First-principles data

Task: estimate the DFT (r2SCAN) result for Na<sub>4</sub>LiReO<sub>6</sub> (C2/m, no. 12).
Answer: Re quadrupolar coupling magnitude 717 MHz and highest-frequency Re NQR line 204 MHz

Q: What does r²SCAN+rVV10 give for Cs2CeS2Cl2 (I4/mmm)?
A: The S quadrupolar coupling magnitude is 0.652 MHz, the highest-frequency S NQR line is 0.330 MHz, the Cl-site V<sub>zz</sub> is 2.52 ×10²¹ V/m², the quadrupole asymmetry parameter for chlorine is 0.00, the Cl quadrupolar coupling magnitude is 4.98 MHz and the highest-frequency Cl NQR line is 2.49 MHz.

Task: estimate the DFT (r2SCAN) result for Gd3ZnAlS7 (P63).
Answer: Zn quadrupolar coupling magnitude 44.1 MHz, highest-frequency Zn NQR line 13.2 MHz, Al-site V<sub>zz</sub> -0.162 ×10²¹ V/m², quadrupole asymmetry parameter for aluminum 0.00, Al quadrupolar coupling magnitude 0.576 MHz and highest-frequency Al NQR line 0.173 MHz

Q: What does DFT (r2SCAN) give for Ce2SbS5Br (P21/c)?
A: The Br quadrupolar coupling magnitude is 18.6 MHz and the highest-frequency Br NQR line is 9.64 MHz.

Task: estimate the DFT (r2SCAN) result for CaLaRu<sub>6</sub>B<sub>4</sub> (Pmmm, no. 47).
Answer: La quadrupolar coupling magnitude 190 MHz and highest-frequency La NQR line 40.7 MHz

Task: estimate the r²SCAN+rVV10 result for RbBiPo2 (R-3m).
Answer: Bi quadrupolar coupling magnitude 2.24 MHz, highest-frequency Bi NQR line 0.374 MHz, Po-site V<sub>zz</sub> -12.0 ×10²¹ V/m² and quadrupole asymmetry parameter for polonium 0.00

Q: What does DFT (r2SCAN) give for HfZrCuSi<sub>4</sub> (Cmcm, no. 63)?
A: The Zr quadrupolar coupling magnitude is 3.09 MHz, the highest-frequency Zr NQR line is 0.928 MHz, the Cu-site V<sub>zz</sub> is 1.26 ×10²¹ V/m², the quadrupole asymmetry parameter for copper is 0.01, the Cu quadrupolar coupling magnitude is 6.71 MHz and the highest-frequency Cu NQR line is 3.36 MHz.

Q: What does DFT (r2SCAN) give for BaAu<sub>4</sub>In<sub>2</sub> (I4/mcm, no. 140)?
A: The In quadrupolar coupling magnitude is 203 MHz and the highest-frequency In NQR line is 33.8 MHz.